Computed values

Task: estimate the HSE06 hybrid DFT result for a near-interface O vacancy in the nitrided SiO2/4H-SiC system on the polar (0001) and (000-1) faces (0.6 Å into the amorphous SiO2 from interface 2, the C face, (000-1), of 4H-SiC against nitrided SiO2, total charge 0, reaction: Si-C + H2O → Si-OH + H-C) (remark: one path at one site in one model; an end point may not be fully relaxed; may include a change elsewhere in the stack; not checked against measurements).
Answer: E_TS − E_FS 2.02 eV

Q: What does HSE06-D3(BJ)//r²SCAN+rVV10 give for the etch step *Ga + *NH2 + HCl(g) → *Ga-Cl + NH3(g) (HCl turning NH2 into NH3) on GaN(0001) with 75% of the surface Ga atoms terminated by NH2 and 25% by NH3 (simulation cell with a 1.05 nm² cross-section parallel to the surface) (remark: not checked against measurements; a higher saddle may lie on the way; the polar slab has an unscreened field; the saddle covers only a later part of the step; the saddle covers only part of the step; the saddle may be that of another motion)?
A: The energy barrier of the back reaction from the adsorbed products is 1.10 eV.

Task: estimate the rev-vdW-DF2//r²SCAN+rVV10 result for the etch step (*N)2(*NH)SiCl + H2O(g) → (*N)2SiCl(OH)···*NH2 (H2O adding across the Si-N back bond (to *NH)) on (0001) surface of β-Si3N4 terminated by Cl (6.0 nm⁻²) and NH (6.0 nm⁻²) (computational cell spanning 1.50 nm² in the surface plane) (remark: r2SCAN+rVV10 missed its lab check on barriers; other bonds change too; the product isn't quite the equation's).
Answer: E_a (reverse) 1.40 eV

Q: What does HISS give for an O-vacancy defect near the HfO2(100) (orthorhombic)/SiO2 (amorphous) interface (3.0 Å into the orthorhombic HfO2 from interface 1, total charge 0, reaction: among the atoms of the O vacancy + H2, a step that breaks Hf-H and forms Hf-H and Hf-H) (remark: one path at one site in one model; a more direct path may be much lower; a doubtful saddle; no saddle lies above both ends; not checked against measurements)?
A: The E_TS − E_FS is 0.67 eV.

Q: What does HSE06-D3(BJ)//r²SCAN+rVV10 give for the etch step (*O)3Si(OH) + HF(g) + NH3(g) → (*O)2SiF(OH) + *OH + NH3(g) (HF breaking the Si-O back bond, with NH3 as the proton's relay) on amorphous SiO2 surface with 1.4 free OH/nm² (initial d(Si-O) = 1.62, 1.63, 1.65, 1.66 Å at the reacting Si, 1.66 Å bond broken, cell area 1.45 nm²) (remark: r2SCAN+rVV10 missed its lab check on barriers; a higher saddle may lie on the way; one patch of a glass that a learned potential made; one site of one small amorphous model; the saddle covers only a later part of the step; the saddle covers only part of the step; the saddle may be that of another motion; the surface is metastable, as it has a lower form)?
A: The energy barrier for the back reaction from the adsorbed product complex is 1.37 eV.

Q: What does RPBE give for the •Si≡O3 defect near the interface of SiO2 on Si-strained Si0.75Ge0.25(001) (3.6 Å into the amorphous SiO2 from interface 2, total charge 0, reaction: Si-H + H2S → Si-SH + H2) (remark: one path at one site in one model; the products have a lower arrangement; not checked against measurements)?
A: The E_TS − E_FS is 1.77 eV and the E_FS − E_IS is -0.22 eV.

Q: What does r2SCAN meta-GGA give for an O vacancy near the interface of SiO2 on Si(001) (0.1 Å into the Si from interface 1, total charge +1, reaction: Si-H-Si → Si-Si + H on a nearby anion) (remark: one path at one site in one model; more than one step, with one saddle converged; the products have a lower arrangement; not checked against measurements)?
A: The E_TS − E_FS is 0.63 eV.

Q: What does rev-vdW-DF2//r²SCAN+rVV10 give for the etch step (*Ge)GeF3 + HF(g) → *GeH + GeF4(g) (HF breaking the last Ge-Ge back bond; once the site has reacted with 2 F2) on germanium (100) surface in the 2×1 reconstruction with one fluorine atom at each end of every dimer (computational cell spanning 1.28 nm² in the surface plane) (remark: r2SCAN+rVV10 missed its lab check on barriers; may include the relief of strain in an etched pit; other bonds change too)?
A: The energy barrier for the back reaction from the adsorbed product complex is 1.36 eV.